DFT results

Pd in Fm-3m, H trapped at a vacancy by PBEsol on rescaled r²SCAN geometries (remark: not checked against measurements; run without spin, though r2SCAN would give the crystal moments) -> log10 of the vacancy concentration per host atom required to trap 50% of the H at 100 °C -0.8, log10 of the vacancy concentration per host atom required to trap 50% of the H at 400 °C -0.3, log10 of the vacancy concentration per host atom required to trap 50% of the H at 800 °C 0.0
tetragonal ruthenium oxide in P4_2/mnm, No. 136, one H atom captured by the O monovacancy by RPBE on rescaled r²SCAN geometries (remark: not checked against measurements; run without spin, though r2SCAN would give the crystal moments) -> log10 of the vacancy concentration per host atom required to trap 50% of the H at 100 °C -14.3, log10 of the vacancy concentration per host atom required to trap 50% of the H at 400 °C -7.9, log10 of the vacancy concentration per host atom required to trap 50% of the H at 800 °C -5.0
orthorhombic zirconium disilicide in Cmcm, No. 63, one H atom captured by the Si monovacancy, lowest-energy Si site by r²SCAN+rVV10 on rescaled r²SCAN geometries (remark: not checked against measurements) -> log10 of the vacancy concentration per host atom required to trap 50% of the H at 100 °C -14.2, log10 of the vacancy concentration per host atom required to trap 50% of the H at 400 °C -8.0, log10 of the vacancy concentration per host atom required to trap 50% of the H at 800 °C -5.2
CuAl2 in I4/mcm, H trapped at a vacancy of Al by PBEsol on rescaled r²SCAN geometries (remark: not checked against measurements) -> log10 of the vacancy concentration per host atom required to trap 50% of the H at 100 °C -3.3, log10 of the vacancy concentration per host atom required to trap 50% of the H at 400 °C -1.9, log10 of the vacancy concentration per host atom required to trap 50% of the H at 800 °C -1.2
cubic AlOs in Pm-3m, No. 221, one H atom captured by the Os monovacancy by r2SCAN (remark: not checked against measurements) -> log10 of the vacancy concentration per host atom required to trap 50% of the H at 100 °C -11.7, log10 of the vacancy concentration per host atom required to trap 50% of the H at 400 °C -6.6, log10 of the vacancy concentration per host atom required to trap 50% of the H at 800 °C -4.3
Co in P63/mmc, H trapped at a vacancy, ferromagnetic by PBEsol on rescaled RPBE geometries (remark: not checked against measurements) -> log10 of the vacancy concentration per host atom required to trap 50% of the H at 100 °C -4.5, log10 of the vacancy concentration per host atom required to trap 50% of the H at 400 °C -2.9, log10 of the vacancy concentration per host atom required to trap 50% of the H at 800 °C -2.2
cubic molybdenum in Im-3m, No. 229, H bound to a monovacancy by r2SCAN (remark: not checked against measurements) -> log10 of the vacancy concentration per host atom required to trap 50% of the H at 100 °C -16.1, log10 of the vacancy concentration per host atom required to trap 50% of the H at 400 °C -9.3, log10 of the vacancy concentration per host atom required to trap 50% of the H at 800 °C -6.3
VSi2 in P6222, H trapped at a vacancy of V by RPBE on rescaled r²SCAN geometries (remark: not checked against measurements) -> log10 of the vacancy concentration per host atom required to trap 50% of the H at 100 °C -7.2, log10 of the vacancy concentration per host atom required to trap 50% of the H at 400 °C -4.4, log10 of the vacancy concentration per host atom required to trap 50% of the H at 800 °C -3.1
hexagonal AlCTi2 in P6_3/mmc, No. 194, one H atom captured by the Ti monovacancy by PBEsol on rescaled r²SCAN geometries (remark: not checked against measurements; the lone vacancy reconstructs, with one Al atom moved from its own site to a site of Ti) -> log10 of the vacancy concentration per host atom required to trap 50% of the H at 100 °C -9.7, log10 of the vacancy concentration per host atom required to trap 50% of the H at 400 °C -5.3, log10 of the vacancy concentration per host atom required to trap 50% of the H at 800 °C -3.3
cubic rhodium aluminide in Pm-3m, No. 221, one H atom captured by the Rh monovacancy by r²SCAN+rVV10 on rescaled r²SCAN geometries (remark: not checked against measurements) -> log10 of the vacancy concentration per host atom required to trap 50% of the H at 100 °C -12.2, log10 of the vacancy concentration per host atom required to trap 50% of the H at 400 °C -6.8, log10 of the vacancy concentration per host atom required to trap 50% of the H at 800 °C -4.3
orthorhombic rhodium monosilicide in Pnma, No. 62, one H atom captured by the Si monovacancy by RPBE on rescaled r²SCAN geometries (remark: not checked against measurements) -> log10 of the vacancy concentration per host atom required to trap 50% of the H at 100 °C -13.9, log10 of the vacancy concentration per host atom required to trap 50% of the H at 400 °C -7.8, log10 of the vacancy concentration per host atom required to trap 50% of the H at 800 °C -4.9
hexagonal niobium mononitride in P-6m2, No. 187, one H atom captured by the N monovacancy by PBEsol on rescaled r²SCAN geometries (remark: not checked against measurements) -> log10 of the vacancy concentration per host atom required to trap 50% of the H at 100 °C -11.9, log10 of the vacancy concentration per host atom required to trap 50% of the H at 400 °C -6.9, log10 of the vacancy concentration per host atom required to trap 50% of the H at 800 °C -4.7
cubic ruthenium monosilicide in Pm-3m, No. 221, one H atom captured by the Ru monovacancy by RPBE on rescaled r²SCAN geometries (remark: not checked against measurements) -> log10 of the vacancy concentration per host atom required to trap 50% of the H at 100 °C -12.6, log10 of the vacancy concentration per host atom required to trap 50% of the H at 400 °C -7.1, log10 of the vacancy concentration per host atom required to trap 50% of the H at 800 °C -4.5
hexagonal molybdenum monophosphide in P-6m2, No. 187, one H atom captured by the Mo monovacancy by PBEsol on rescaled r²SCAN geometries (remark: not checked against measurements) -> log10 of the vacancy concentration per host atom required to trap 50% of the H at 100 °C -7.8, log10 of the vacancy concentration per host atom required to trap 50% of the H at 400 °C -4.6, log10 of the vacancy concentration per host atom required to trap 50% of the H at 800 °C -3.2
W2C in P-31m, H trapped at a vacancy of C, the lowest of the inequivalent C sites by r²SCAN+rVV10 on rescaled r²SCAN geometries (remark: not checked against measurements) -> log10 of the vacancy concentration per host atom required to trap 50% of the H at 100 °C -6.7, log10 of the vacancy concentration per host atom required to trap 50% of the H at 400 °C -3.7, log10 of the vacancy concentration per host atom required to trap 50% of the H at 800 °C -2.3
TiB2 in P6/mmm, H trapped at a vacancy of Ti by RPBE on rescaled r²SCAN geometries (remark: not checked against measurements) -> log10 of the vacancy concentration per host atom required to trap 50% of the H at 100 °C -16.9, log10 of the vacancy concentration per host atom required to trap 50% of the H at 400 °C -9.8, log10 of the vacancy concentration per host atom required to trap 50% of the H at 800 °C -6.6
hexagonal hafnium metal in P6_3/mmc, No. 194, H bound to a monovacancy by r²SCAN+rVV10 on rescaled r²SCAN geometries (remark: not checked against measurements) -> log10 of the vacancy concentration per host atom required to trap 50% of the H at 100 °C -7.1, log10 of the vacancy concentration per host atom required to trap 50% of the H at 400 °C -4.0, log10 of the vacancy concentration per host atom required to trap 50% of the H at 800 °C -2.6
cubic trinickel silicide in Pm-3m, No. 221, one H atom captured by the Si monovacancy by PBEsol on rescaled r²SCAN geometries (remark: not checked against measurements) -> log10 of the vacancy concentration per host atom required to trap 50% of the H at 100 °C -5.8, log10 of the vacancy concentration per host atom required to trap 50% of the H at 400 °C -3.9, log10 of the vacancy concentration per host atom required to trap 50% of the H at 800 °C -3.0
AuAl2 in Fm-3m, H trapped at a vacancy of Al by r²SCAN+rVV10 on rescaled r²SCAN geometries (remark: not checked against measurements) -> log10 of the vacancy concentration per host atom required to trap 50% of the H at 100 °C -10.2, log10 of the vacancy concentration per host atom required to trap 50% of the H at 400 °C -5.6, log10 of the vacancy concentration per host atom required to trap 50% of the H at 800 °C -3.6
cubic aluminium in Fm-3m, No. 225, H bound to a monovacancy by r²SCAN+rVV10 on rescaled r²SCAN geometries (remark: not checked against measurements) -> log10 of the vacancy concentration per host atom required to trap 50% of the H at 100 °C -6.8, log10 of the vacancy concentration per host atom required to trap 50% of the H at 400 °C -3.9, log10 of the vacancy concentration per host atom required to trap 50% of the H at 800 °C -2.6
cubic tungsten mononitride in Pm-3m, No. 221, one H atom captured by the N monovacancy by RPBE on rescaled r²SCAN geometries (remark: not checked against measurements) -> log10 of the vacancy concentration per host atom required to trap 50% of the H at 100 °C -14.5, log10 of the vacancy concentration per host atom required to trap 50% of the H at 400 °C -8.3, log10 of the vacancy concentration per host atom required to trap 50% of the H at 800 °C -5.4
ZrB2 in P6/mmm, H trapped at a vacancy of B by r²SCAN+rVV10 on rescaled r²SCAN geometries (remark: not checked against measurements) -> log10 of the vacancy concentration per host atom required to trap 50% of the H at 100 °C -27.0, log10 of the vacancy concentration per host atom required to trap 50% of the H at 400 °C -15.3, log10 of the vacancy concentration per host atom required to trap 50% of the H at 800 °C -10.0
tetragonal dititanium nitride in P4_2/mnm, No. 136, one H atom captured by the N monovacancy by RPBE on rescaled r²SCAN geometries (remark: not checked against measurements) -> log10 of the vacancy concentration per host atom required to trap 50% of the H at 100 °C -5.1, log10 of the vacancy concentration per host atom required to trap 50% of the H at 400 °C -3.0, log10 of the vacancy concentration per host atom required to trap 50% of the H at 800 °C -2.0
cubic platinum dialuminide in Fm-3m, No. 225, one H atom captured by the Pt monovacancy by r²SCAN+rVV10 on rescaled r²SCAN geometries (remark: not checked against measurements) -> log10 of the vacancy concentration per host atom required to trap 50% of the H at 100 °C -9.1, log10 of the vacancy concentration per host atom required to trap 50% of the H at 400 °C -5.3, log10 of the vacancy concentration per host atom required to trap 50% of the H at 800 °C -3.5